Simulation summary

Task: estimate the r²SCAN+D3(BJ) result for a free-standing 2D crystal of monoclinic Ta₂HfSe₆ [No. 12] (1L).
Answer: average nearest-neighbor distance 2.606 Å, vertical distance between the top and bottom atoms 3.277 Å, unit cell dimension a 3.570 Å and lattice parameter b 18.63 Å

Task: estimate the DFT-r2SCAN result for a rhombohedral CrNaSe₂(112̄0) slab [No. 160] (5.6 Å thin film).
Answer: average nearest-neighbor distance 2.563 Å, film thickness measured between the outermost atomic centers 4.112 Å and shortest interatomic distance d_min 2.422 Å

Task: estimate the DFT-HSE06 result for an orthorhombic Al₂In₃P₃As₂(100) slab [No. 44] (4.1 Å thin film).
Answer: average nearest-neighbor distance 2.411 Å, film thickness measured between the outermost atomic centers 3.755 Å and shortest interatomic distance d_min 2.275 Å

Task: estimate the DFT-HSE06 result for the (001) surface of BaAg2HfSe4 [I222] (4.2 Å film).
Answer: average nearest-neighbor distance 2.627 Å, film thickness measured between the outermost atomic centers 2.869 Å and shortest interatomic distance d_min 2.525 Å

Q: What does DFT-r2SCAN give for the (100) surface of WSi [P4/nmm] (11.0 Å film)?
A: The average nearest-neighbor distance is 2.548 Å, the film thickness measured between the outermost atomic centers is 9.551 Å and the shortest interatomic distance d_min is 2.490 Å.

Q: What does DFT-r2SCAN give for the (010) surface of Sc3SiTe2 [C2/m] (18.0 Å film)?
A: The average nearest-neighbor distance is 2.755 Å, the film thickness measured between the outermost atomic centers is 16.49 Å and the shortest interatomic distance d_min is 2.665 Å.

Q: What does DFT-r2SCAN give for a cubic RhAsS(110) slab [No. 198] (8.1 Å thin film)?
A: The average nearest-neighbor distance is 2.322 Å, the film thickness measured between the outermost atomic centers is 7.888 Å and the shortest interatomic distance d_min is 2.221 Å.

Q: What does DFT-r2SCAN give for a trigonal AlNiPdHf(112̄0) slab [No. 164] (10.4 Å thin film)?
A: The average nearest-neighbor distance is 2.498 Å, the film thickness measured between the outermost atomic centers is 8.480 Å and the shortest interatomic distance d_min is 2.398 Å.

Q: What does DFT-r2SCAN give for a monoclinic NbHfLaN₃(100) slab [No. 11] (16.7 Å thin film)?
A: The average nearest-neighbor distance is 2.212 Å, the film thickness measured between the outermost atomic centers is 15.39 Å and the shortest interatomic distance d_min is 2.064 Å.

Task: estimate the HSE06+D3 result for a free-standing 2D crystal of monoclinic Sn₃HfS₄Se₄ [No. 8] (1L).
Answer: average nearest-neighbor distance 2.571 Å, vertical distance between the top and bottom atoms 3.108 Å, unit cell dimension a 6.457 Å and lattice parameter b 7.457 Å

Task: estimate the DFT-r2SCAN result for an anticotunnite dimagnesium silicide(010) slab (4.2 Å thin film).
Answer: average nearest-neighbor distance 2.598 Å, film thickness measured between the outermost atomic centers 2.276 Å and shortest interatomic distance d_min 2.588 Å

Task: estimate the DFT-r2SCAN result for a monoclinic NiMoB₂(010) slab [No. 11] (6.0 Å thin film).
Answer: average nearest-neighbor distance 1.949 Å, film thickness measured between the outermost atomic centers 4.691 Å and shortest interatomic distance d_min 1.713 Å